scalar-relativistic Hartree-Fock run on an isolated pair of neutral Hf and Pb atoms, lowest electronic state found, relative to the separate atoms (remark: not checked against measurements) finished: pair potential V(r) at r = 1 Å = 340.9 eV, pair potential V(r) at r = 1.1 Å = 220.5 eV
LAK on r2SCAN geometries run on amorphous In-Ga-Zn oxide (In:Ga:Zn = 2:1:2), Zn atom (bonded to 4 O; 2.73 Å from the defect) at an O vacancy (charge +2; the missing O was bonded to 1 Ga and 3 Zn; nearest metals Ga at 1.8 Å, Zn at 2.0 Å, Zn at 2.2 Å, Zn at 2.7 Å and In at 3.6 Å) (remark: such values missed their lab check; a learned potential made the glass) finished: ⁶⁷Zn quadrupole coupling C_Q (eQV_zz/h) = -21.2 MHz
r2SCAN ΔSCF on r2SCAN+rVV10 geometries run on hydroxylated monoclinic HfO₂(1̄11) surface (2.3 terminal OH/nm², 2.3 bridging OH/nm²), surface O atom (bonded to 2 Hf, and to C of the adsorbate; 0.4 Å below the adsorbate-free surface's top heavy atom) beside reacted CF2 (split into CHF (with H from the slab, on O) and F (on Hf)), adsorbed at a surface density of 0.76 × 10¹⁴ per cm² (remark: its lab check passed, but had no case like this; other products may be lower) finished: O 1s core-level shift excluding final-state screening, relative to the same line of the substrate = 2.37 eV
optB86b-vdW on r2SCAN geometries run on W₂C [P3̄1m], solute Co atoms, chemical-potential range limited by precipitation of the pure elements or by vacancies forming spontaneously, without other compounds as competing phases (remark: not checked against measurements) finished: W-rich equilibrium activation enthalpy of interstitial diffusion, with its most stable site as the zero of energy = 3.75 eV, C-rich equilibrium activation enthalpy of interstitial diffusion, with its most stable site as the zero of energy = 3.83 eV
optB88-vdW//rev-vdW-DF2 run on dissociation of adsorbed SiF₃I into adsorbed SiF₃ and I on Ni/Si-terminated NiSi(010) (b < a < c setting) (remark: the same calculation in rev-vdW-DF2 missed its lab check) finished: energy barrier for the surface reaction from the adsorbed initial state = 0.28 eV, ETS relative to the gas-phase reactant = -0.19 eV
transition-state theory on ωB97M-V//r2SCAN+rVV10 run on β-Si3N4(0001) with 6.0 Si-H and 6.0 NH per nm², aniline adsorbed, 1.50 nm² cell, gas at 10 Pa (remark: not checked against measurements) finished: log10 of the equilibrium fractional coverage by the intact molecule at 250 °C, ignoring reactions = -6.8
scalar-relativistic r2SCAN run on oxygen–tin neutral-atom pair in isolation, state: lowest found, ratio: interaction energy / unscreened nuclear repulsion energy (remark: not checked against measurements) finished: Coulomb screening function at an internuclear distance of 1.1 Å = 0.00725, Coulomb screening function at an internuclear distance of 1.2 Å = 0.00423, Coulomb screening function at an internuclear distance of 1.3 Å = 0.00204, Coulomb screening function at an internuclear distance of 1.4 Å = 0.000514, Coulomb screening function at an internuclear distance of 1.5 Å = -0.000511, Coulomb screening function at an internuclear distance of 1.6 Å = -0.00117
CCSD(T)//ωB97X-D3(BJ) run on gas-phase oxidative-addition pathway from Ni(CO)₃ + Si₂H₆ to Ni(SiH₃)₂(CO)₃ (remark: the same calculation in ωB97M-V missed its lab check on activation energies; its basis overbinds saddles with such heavy atoms, so the barrier is probably too low) finished: activation enthalpy ΔH‡ at 298 K for the singlet pathway from isolated reactants = 1.6 kJ/mol
HSE06-D3(BJ)//r2SCAN+rVV10 run on amorphous SiO2 with 4.1 OH per nm², etch step (*O)3Si(OH) + H2O(g) → (*O)2Si(OH)2 + *OH (H2O breaking the Si-O back bond), at a site where one Si atom starts bonded to O at 1.60, O at 1.63, O at 1.64, O at 1.64 Å, 1.45 nm² cell (remark: r2SCAN+rVV10 missed its lab check on barriers; a higher saddle may lie on the way; one patch of a glass that a learned potential made; one site of one small amorphous model; the surface is metastable, as it has a lower form) finished: intrinsic activation energy (relative to the adsorbed reactant) = 1.66 eV, apparent activation barrier relative to the separated reactants = 1.06 eV, reverse reaction barrier = 1.91 eV
r2SCAN+rVV10//rev-vdW-DF2 run on SiF₃I adsorbate on Si-terminated RhSi(011) with the MnP structure (lattice axes b < a < c) (remark: the same calculation in rev-vdW-DF2 missed its lab check) finished: energy of adsorption (negative = exothermic) = -0.51 eV, formation energy relative to HF(g), SiH₄(g), HI(g) and H₂(g) = -5.24 eV
r2SCAN+rVV10 run on porous organosilicate glass (SiCOH) with a CH3:Si ratio of 2:3 (Si₂₇C₁₈O₄₅H₅₄ model), one CO2 molecule, at the migration bottleneck of one glass model, centred 2.68 Å from the nearest atom before gas insertion, tightest contact 2.72 Å from guest C to host H (remark: the glass is a bond-switching model; a lower path may be missing) finished: length of the activated jump = 1.9 Å, net displacement of the most displaced host atom in the barrier-crossing event = 0.2 Å, energy barrier for that single jump from its higher-energy side at coarser settings = 0.00 eV, single-hop migration barrier from the deeper site (coarser settings) = 0.04 eV
RPBE ΔSCF on r2SCAN+rVV10 geometries run on pristine (001) facet of C54-type TiSi₂, C atom (bonded to H and 2 C; one of 4 alike) of intact adsorbed CoCp2, adsorbed at a surface density of 0.64 × 10¹⁴ per cm² (remark: not checked against measurements; the thin slab distorts; the surface is metastable, as it has a lower form; partly dissociated, with a bond stretched by over 18%; a charge-transfer final state, so the main line may lie higher) finished: C 1s binding energy shift relative to C bonded to 4 H in gas-phase CH₄, with the work function of the adsorbate-free surface added = -3.47 eV